Calculated properties

tetragonal Sr₂Ni₄Ga₃Sn [#115] was studied in r2SCAN meta-GGA, where its unscreened free-carrier plasma energy ħω_p equals 4.21 eV, its smallest eigenvalue of the unscreened plasma frequency tensor equals 2.91 eV, its energy of the lowest plasmon mode equals 12.36 eV, its LSPR quality factor −ε′/ε″ (λ = 633 nm) equals 0.70, its solar-weighted absorptance of an optically thick sample equals 35 % and its daylight transmission at 10 nm thickness equals 36 %.
tetragonal BaCu₆P₄ [#139] was studied in r2SCAN meta-GGA, where its unscreened free-carrier plasma energy ħω_p equals 4.47 eV, its smallest eigenvalue of the unscreened plasma frequency tensor equals 2.46 eV, its energy of the lowest plasmon mode equals 2.21 eV, its transparency bandwidth above the plasmon resonance equals 0.00 eV, its LSPR quality factor −ε′/ε″ (λ = 633 nm) equals 2.8 and its solar-weighted absorptance of an optically thick sample equals 39 %.
tetragonal LaPd₂Si₂ [#129] was studied in r2SCAN meta-GGA, where its unscreened free-carrier plasma energy ħω_p equals 4.57 eV, its smallest eigenvalue of the unscreened plasma frequency tensor equals 2.97 eV, its energy of the lowest plasmon mode equals 15.19 eV, its LSPR quality factor −ε′/ε″ (λ = 633 nm) equals 0.20, its solar-weighted absorptance of an optically thick sample equals 42 % and its daylight transmission at 10 nm thickness equals 36 %.
Within r2SCAN meta-GGA, trigonal Ag₂Au₄Zn₉ [#164] is found to have an unscreened free-carrier plasma energy ħω_p of 7.18 eV, a smallest eigenvalue of the unscreened plasma frequency tensor of 5.09 eV, an energy of the lowest plasmon mode of 11.12 eV, a LSPR quality factor −ε′/ε″ (λ = 633 nm) of 0.81, a solar-weighted absorptance of an optically thick sample of 24 % and a daylight transmission at 10 nm thickness of 18 %.
Within r2SCAN+U, trigonal Sr₃CrTa₂O₉ [#164] is found to have an unscreened free-carrier plasma energy ħω_p of 2.73 eV, a smallest eigenvalue of the unscreened plasma frequency tensor of 2.59 eV, an energy of the lowest plasmon mode of 1.37 eV, a transparency bandwidth above the plasmon resonance of 2.32 eV, a solar-weighted absorptance of an optically thick sample of 73 % and a daylight transmission at 10 nm thickness of 96 %.
Within r2SCAN meta-GGA, orthorhombic CaLaMg₄Pt₂ [#38] is found to have an unscreened free-carrier plasma energy ħω_p of 3.24 eV, a smallest eigenvalue of the unscreened plasma frequency tensor of 2.29 eV, an energy of the lowest plasmon mode of 10.86 eV, a LSPR quality factor −ε′/ε″ (λ = 633 nm) of 0.46, a solar-weighted absorptance of an optically thick sample of 37 % and a daylight transmission at 10 nm thickness of 33 %.
orthorhombic Sc₂Nb₃Ge₃ [#38] was studied in r2SCAN meta-GGA, where its unscreened free-carrier plasma energy ħω_p equals 2.02 eV, its smallest eigenvalue of the unscreened plasma frequency tensor equals 1.42 eV, its energy of the lowest plasmon mode equals 18.41 eV, its solar-weighted absorptance of an optically thick sample equals 46 %, its daylight transmission at 10 nm thickness equals 23 % and its energy width ΔE of the hyperbolic window equals 0.00 eV.
Within r2SCAN meta-GGA, BaMn2Ga9 [P6/mmm] is found to have an unscreened free-carrier plasma energy ħω_p of 3.19 eV, a smallest eigenvalue of the unscreened plasma frequency tensor of 2.72 eV, an energy of the lowest plasmon mode of 13.24 eV, a solar-weighted absorptance of an optically thick sample of 40 %, a daylight transmission at 10 nm thickness of 16 % and an energy width ΔE of the hyperbolic window of 0.00 eV.
tetragonal PtZnGa [#129] was studied in r2SCAN meta-GGA, where its unscreened free-carrier plasma energy ħω_p equals 7.85 eV, its smallest eigenvalue of the unscreened plasma frequency tensor equals 7.45 eV, its energy of the lowest plasmon mode equals 14.69 eV, its LSPR quality factor −ε′/ε″ (λ = 633 nm) equals 2.1, its solar-weighted absorptance of an optically thick sample equals 21 % and its daylight transmission at 10 nm thickness equals 36 %.
monoclinic La₄BiSeS₂ [#10] was studied in r2SCAN+rVV10, where its unscreened free-carrier plasma energy ħω_p equals 2.76 eV, its smallest eigenvalue of the unscreened plasma frequency tensor equals 2.40 eV, its energy of the lowest plasmon mode equals 11.21 eV, its solar-weighted absorptance of an optically thick sample equals 58 %, its daylight transmission at 10 nm thickness equals 59 % and its energy width ΔE of the hyperbolic window equals 0.00 eV.
Within r2SCAN meta-GGA, Ti3NbIn2 [P-3m1] is found to have an unscreened free-carrier plasma energy ħω_p of 2.58 eV, a smallest eigenvalue of the unscreened plasma frequency tensor of 2.52 eV, an energy of the lowest plasmon mode of 16.31 eV, a solar-weighted absorptance of an optically thick sample of 44 %, a daylight transmission at 10 nm thickness of 20 % and an energy width ΔE of the hyperbolic window of 0.00 eV.
Within r2SCAN+U, Sr4NiRh3O12 [Im-3m] is found to have an unscreened free-carrier plasma energy ħω_p of 2.51 eV, an energy of the lowest plasmon mode of 1.12 eV, a transparency bandwidth above the plasmon resonance of 0.00 eV, a solar-weighted absorptance of an optically thick sample of 62 %, a daylight transmission at 10 nm thickness of 47 % and a mean imaginary part of the interband dielectric function from 800 to 2500 nm of 14.
Within r2SCAN meta-GGA, hexagonal NaPd₆Si₄ [#187] is found to have an unscreened free-carrier plasma energy ħω_p of 3.64 eV, a smallest eigenvalue of the unscreened plasma frequency tensor of 3.28 eV, an energy of the lowest plasmon mode of 17.50 eV, a LSPR quality factor −ε′/ε″ (λ = 633 nm) of 0.11, a solar-weighted absorptance of an optically thick sample of 41 % and a daylight transmission at 10 nm thickness of 29 %.
Zr6PtO [P-1] was studied in r2SCAN meta-GGA, where its unscreened free-carrier plasma energy ħω_p equals 2.71 eV, its smallest eigenvalue of the unscreened plasma frequency tensor equals 2.23 eV, its energy of the lowest plasmon mode equals 15.41 eV, its LSPR quality factor −ε′/ε″ (λ = 633 nm) equals 0.00, its solar-weighted absorptance of an optically thick sample equals 41 % and its daylight transmission at 10 nm thickness equals 20 %.
tetragonal Sr₂PdCu₃Sn₄ [#115] was studied in r2SCAN meta-GGA, where its unscreened free-carrier plasma energy ħω_p equals 5.21 eV, its smallest eigenvalue of the unscreened plasma frequency tensor equals 3.24 eV, its energy of the lowest plasmon mode equals 12.21 eV, its LSPR quality factor −ε′/ε″ (λ = 633 nm) equals 0.98, its solar-weighted absorptance of an optically thick sample equals 35 % and its daylight transmission at 10 nm thickness equals 48 %.
rhombohedral MgCu₄Si₂ [#166] was studied in r2SCAN meta-GGA, where its unscreened free-carrier plasma energy ħω_p equals 7.01 eV, its smallest eigenvalue of the unscreened plasma frequency tensor equals 6.51 eV, its energy of the lowest plasmon mode equals 16.35 eV, its LSPR quality factor −ε′/ε″ (λ = 633 nm) equals 0.05, its solar-weighted absorptance of an optically thick sample equals 36 % and its daylight transmission at 10 nm thickness equals 25 %.